r2SCAN+U+rVV10 gives C14H26Mo2N3NaO17 [P1] an electron density of states mass of 20 m_e, an effective density of conduction states at 300 K of 2.2e+21 per cm³, a distance to the next conduction band of its spin of 0.07 eV, a distance to the conduction bottom of the other spin of 0.01 eV, a hole density of states mass of 13 m_e and an effective density of valence states at 300 K of 1.1e+21 per cm³.
DFT-r2SCAN gives monoclinic Ag<sub>6</sub>SF<sub>5</sub> [C2/m] a permittivity at 633 nm (ε1) of 3.8 and a permittivity at 633 nm (ε2) of 2.8.
DFT-r2SCAN gives Ti2Co2PdAl5 [P4/mbm] an electrons per atom (filled shells, Al 3p) of 2.4 and a band centre from the Fermi level (filled shells, Al 3p) of -3.77 eV.
DFT-r2SCAN predicts that trigonal DyAl<sub>2</sub>Si<sub>2</sub> [P-3m1] has an absorption of a small sphere in water (400 to 700 nm) of 12 μm²/μm³ and an absorption of a small sphere in water (700 to 1350 nm) of 6.9 μm²/μm³.
DFT-r2SCAN gives monoclinic Ca<sub>6</sub>Sb<sub>2</sub>AsP [P2<sub>1</sub>/c] a r2SCAN gap without the coupling of 1.47 eV.
DFT-r2SCAN gives BaAu10Sn [Pmmm] a colour CIELAB (L*) of 80, a colour CIELAB (a*) of 3, a colour CIELAB (b*) of 7 and a colour CIELAB (C*) of 7.
DFT-HSE06 predicts that tetragonal Cs<sub>3</sub>MgF<sub>5</sub> [I4/mcm] has a calculated band gap of 7.06 eV.
DFT-r2SCAN gives PuReB2 [Pnma] a formation energy of -0.44 eV per atom.
r2SCAN+U shifted to the HSE06 gap predicts that monoclinic CuMgMn<sub>3</sub>O<sub>8</sub> [C2/m] has a calculated onset above band gap of 0.51 eV, an onset of direct absorption at 10 per μm of 3.14 eV, a direct absorption at 589 nm of 0.00 per μm and an efficiency of an ideal solar cell 0.5 μm thick by direct absorption of 3.1 %.
DFT-r2SCAN gives BaGaAlO4 [C2] a calculated band gap of 4.30 eV.
r2SCAN+rVV10 shifted to the HSE06 gap predicts that PdPaF6 [P-1] has a refractive index at long wavelengths of 1.88, an electronic permittivity of 3.52, a refractive index at 589 nm of 2.08, a birefringence at long wavelengths of 0.276, a birefringence at 589 nm of 0.404 and an onset of direct absorption at 1 per μm of 2.02 eV.
DFT-HSE06 predicts that orthorhombic Rb<sub>2</sub>SrI<sub>3</sub>Br [Immm] has a calculated least direct gap of 4.65 eV, a calculated band gap with spin-orbit coupling of 4.35 eV and a calculated least direct gap with spin-orbit coupling of 4.35 eV.
DFT-r2SCAN gives orthorhombic Ho<sub>2</sub>Nb<sub>3</sub>Ge<sub>4</sub> [Pnma] a mean Bader basin volume (Ho) of 16.0 Å³, a mean Bader basin volume (Nb) of 16.5 Å³ and a mean Bader basin volume (Ge) of 21.6 Å³.
DFT-r2SCAN predicts that cubic YSc<sub>3</sub>O<sub>6</sub> [Ia-3] has a mean Bader basin volume (Y) of 12.2 Å³, a mean Bader basin volume (Sc) of 8.8 Å³ and a mean Bader basin volume (O) of 14.6 Å³.
DFT-r2SCAN gives the 155Gd Mössbauer spectrum of orthorhombic Gd<sub>3</sub>Co<sub>2</sub>Ge<sub>3</sub> [Cmcm] a mean isomer shift against a source in SmPd3 of 0.41 mm/s.
DFT-r2SCAN predicts that rhombohedral Fe<sub>2</sub>CuAl<sub>2</sub> [R-3m] has a log moment slope with log volume of 0.75 and a hydrostatic bulk modulus of 144 GPa.
DFT-HSE06 predicts that monoclinic C<sub>2</sub>H<sub>3</sub>CdCl<sub>2</sub>N<sub>3</sub>S [P2<sub>1</sub>/c] has a calculated least direct gap of 4.92 eV and a calculated band gap with spin-orbit coupling of 4.92 eV.
DFT-r2SCAN gives tetragonal LaIrSn<sub>5</sub> [P4/mmm] an electrons per atom (filled shells, La 5d) of 2.3, a band centre from the Fermi level (filled shells, La 5d) of -3.58 eV, an electrons per atom (filled shells, La 4f) of 0.3, a band centre from the Fermi level (filled shells, La 4f) of -1.44 eV, an electrons per atom (filled shells, Ir 5d) of 8.2 and a band centre from the Fermi level (filled shells, Ir 5d) of -3.31 eV.
DFT-r2SCAN gives monoclinic MgPd<sub>2</sub>Ga<sub>8</sub> [C2/m] a nearest neighbours (Pd–Ga) of 2.51 Å, a nearest neighbours (Ga–Ga) of 2.56 Å and a nearest neighbours (Mg–Pd) of 2.69 Å.
DFT-r2SCAN predicts that Co4Ni3 [P63/m] has a nearest neighbours (Co–Co) of 2.45 Å and a nearest neighbours (Ni–Ni) of 2.45 Å.
DFT-r2SCAN predicts that triclinic NaEu(SeO<sub>4</sub>)<sub>2</sub> [P-1] has a magnetisation of 0.42 T.
DFT-r2SCAN gives monoclinic K<sub>3</sub>Dy<sub>2</sub>TmO<sub>6</sub> [C2/m] a volume of 15.8 Å³ per atom.
DFT-r2SCAN gives NiAs-type ZrTe [P63/mmc] a calculated band gap with spin-orbit coupling of 0.00 eV.
DFT-r2SCAN predicts that Ca2H3Br [P-3m1] has a quadrupole coupling size (Br) of 40.8 MHz and a highest NQR line (Br) of 20.4 MHz.